Calculated properties

Formula	Case	Functional	Remark	Result
Ru at the Σ13 (510)[001] symmetric tilt grain boundary in fcc Cu	one solute atom per 0.98 nm²	r²SCAN	only its sign was checked against measurements	Rice-Wang change in the work of separation per solute atom (negative if embrittling) (solute at its most stable site on either fracture surface) 0.24 eV; change in the work of separation per area (solute at its most stable site on either fracture surface) 0.04 J/m²
interstitial B at the (101) twin boundary in C54 TiSi2	one solute atom per 0.80 nm², with a the shortest axis and c the longest	r²SCAN	not checked against measurements; the host has moments that may be an artifact	Rice-Wang change in the work of separation per solute atom (negative if embrittling) (solute at its most stable site on either fracture surface) -1.34 eV; change in the work of separation per area (solute at its most stable site on either fracture surface) -0.27 J/m²; free-surface segregation energy from an interstitial site in bulk TiSi2 (negative if bound) (solute at its most stable site on either fracture surface) -1.12 eV
N at the (11-22)[1-100] symmetric tilt grain boundary of hcp Ru	area per solute atom of 0.95 nm²	r²SCAN	only its sign was checked against measurements; the host has moments that may be an artifact	Rice-Wang change in the work of separation per solute atom (negative if embrittling) (solute left where the cleavage finds it) -2.13 eV; change in the work of separation per area (solute left where the cleavage finds it) -0.36 J/m²
H at the Σ11 (113)[1-10] symmetric tilt grain boundary in fcc Rh	one solute atom per 0.84 nm²	r²SCAN	only its sign was checked against measurements	Rice-Wang change in the work of separation per solute atom (negative if embrittling) (solute left where the cleavage finds it) -0.74 eV; change in the work of separation per area (solute left where the cleavage finds it) -0.14 J/m²
Ta at the coincidence interface of Mo(110) with N-terminated TiN(111)	one solute atom per 0.98 nm², matched at 14:13 surface cells, rotated by 0.8°, TiN strained by 0.2% and -2.7%	r²SCAN	this method missed its lab check; an idealized interface, with no sites tried inside the TiN; the fracture surfaces are metastable	Rice-Wang change in the work of separation per solute atom (negative if embrittling) (solute on the Mo fracture surface) 0.58 eV; change in the work of separation per area (solute on the Mo fracture surface) 0.09 J/m²
Sn impurity at the Sigma 3 (111) symmetric tilt boundary about [1-10] in bcc Mo	area per solute atom of 0.69 nm²	r²SCAN	only its sign was checked against measurements	Rice-Wang change in the work of separation per solute atom (negative if embrittling) (solute at its most stable site on either fracture surface) -1.41 eV; change in the work of separation per area (solute at its most stable site on either fracture surface) -0.33 J/m²
Si segregated at the Σ5 (310)[001] symmetric tilt grain boundary in bcc W	area per solute atom of 0.79 nm²	RPBE	only its sign in r2SCAN was checked against measurements	Rice-Wang change in the work of separation per solute atom (negative if embrittling) (solute at its most stable site on either fracture surface) -1.50 eV
interstitial H at the coincidence interface of tetragonal MoSi2(110) with Ru(0001)	one solute atom per 1.24 nm², matched at 7:19 surface cells, rotated by 4.2°, Ru strained by 1.6% and 1.3%	GGA-PBEsol	the same calculation in r2SCAN missed its lab check; an idealized interface, with no sites tried inside the Ru; the conductor would break within itself first	Rice-Wang change in the work of separation per solute atom (negative if embrittling) (solute on the MoSi2 fracture surface) -0.44 eV
interstitial O at the Si-terminated CoSi2(111) ∥ Ta-terminated WC-prototype TaN(0001) coincidence interface	interfacial solute density of one atom per 0.86 nm², 7:12 surface cells in coincidence at 10.9°, TaN side strained by -2.2% and -2.2%	RPBE	the same calculation in r2SCAN missed its lab check; an idealized interface, with no sites tried inside the TaN; the conductor would break within itself first	Rice-Wang change in the work of separation per solute atom (negative if embrittling) (solute on the CoSi2 fracture surface) -0.20 eV
Cl at the Σ7 symmetric tilt GB with (321) boundary plane and [-111] rotation axis in fcc Ir	area per solute atom of 0.83 nm²	r²SCAN	only its sign was checked against measurements	Rice-Wang change in the work of separation per solute atom (negative if embrittling) (solute left where the cleavage finds it) -3.74 eV; change in the work of separation per area (solute left where the cleavage finds it) -0.72 J/m²
CoAl(110) / cubic 3C-SiC(111) (Si-terminated) coincidence interface containing interstitial O	interfacial solute density of one atom per 0.90 nm², 8:11 surface cells in coincidence at 12.4°, SiC side strained by 3.1% and -3.3%	r²SCAN	this method missed its lab check; an idealized interface, with no sites tried inside the SiC; may not be fully relaxed; the host has moments that may be an artifact; the interface was relaxed in a higher electronic state; includes a transfer of charge that parted faces wouldn't have	Rice-Wang change in the work of separation per solute atom (negative if embrittling) (solute on the SiC fracture surface) -0.41 eV; change in the work of separation per area (solute on the SiC fracture surface) -0.07 J/m²
Sn on the Si site at the Σ11 (113)[1-10] symmetric tilt grain boundary in fluorite CoSi2	area per solute atom of 0.94 nm²	r²SCAN	not checked against measurements; the host has moments that may be an artifact; the fracture surfaces are metastable	Rice-Wang change in the work of separation per solute atom (negative if embrittling) (solute at its most stable site on either fracture surface) -1.42 eV; change in the work of separation per area (solute at its most stable site on either fracture surface) -0.24 J/m²; free-surface segregation energy from a substitutional site in bulk CoSi2 (negative if bound) (solute at its most stable site on either fracture surface) -2.37 eV